Task: estimate the DFT-HSE06 result for the Vac_{O}-La_{Al} associate in alpha-alumina [R3̄c, no. 167] (spin-polarized, total moment 0 μB at charge state +2 and 1 μB at charge state +1, not the lowest-energy structure but a metastable one at charge state +1).
Answer: mass-weighted displacement ΔQ between charge states +2 and +1 1.90 amu^½ Å and maximum ionic displacement between the +2 and +1 charge states 0.20 angstrom

Q: What does DFT-HSE06 give for the Hᵢ-Vac_{Hf} associate in monoclinic hafnium oxide (total magnetic moment 1 μB for q = -2 and 0 μB for q = -3) (remark: one charge is never the lowest (negative U))?
A: The mass-weighted displacement ΔQ between charge states -2 and -3 is 3.72 amu^½ Å and the maximum ionic displacement between the -2 and -3 charge states is 0.63 angstrom.

Task: estimate the DFT-HSE06 result for Mg_{Zr} in m-zirconia (total magnetic moment 2 μB for q = +2 and 1 μB for q = +1) (remark: the same atoms are lower as another defect).
Answer: mass-weighted displacement ΔQ between charge states +2 and +1 2.57 amu^½ Å and maximum ionic displacement between the +2 and +1 charge states 0.15 angstrom

Task: estimate the DD-r²SCAN result for the Vac_{Ga}-N_{O} associate in β-gallium oxide [C2/m, no. 12] (mean bond lengths 1.84 Å to the 4 O neighbours of the Ga site and 1.87 Å to the 3 Ga neighbours of the O site, net magnetization 1 μB at charge -1 and 0 μB at charge -2, metastable configuration of charge -2) (remark: one charge is never the lowest (negative U)).
Answer: mass-weighted displacement ΔQ between charge states -1 and -2 5.12 amu^½ Å and maximum ionic displacement between the -1 and -2 charge states 0.53 angstrom

Task: estimate the HISS result for the Vac_{N}-Ge_{Ga} associate in alpha-gallium nitride (spin-polarized, total moment 0 μB at charge state +2 and 1 μB at charge state +1, not the lowest-energy structure but a metastable one at charge state +1) (remark: the pair isn't bound at some charges).
Answer: mass-weighted displacement ΔQ between charge states +2 and +1 3.78 amu^½ Å and maximum ionic displacement between the +2 and +1 charge states 0.24 angstrom